Calculated properties

We ran r2SCAN+rVV10 on BaRuSb2 [Cmcm] and found that its ratio of absorption cross-section to particle volume for a small sphere suspended in water at wavelengths of 400 to 700 nm is 21 μm²/μm³ and its ratio of absorption cross-section to particle volume for a small sphere suspended in water at wavelengths of 700 to 1350 nm is 10 μm²/μm³.
We ran r2SCAN on CsEr₂Cu₃S₅ [Cmcm] and found that its occupied S 3p band centre relative to the VBM is -3.43 eV.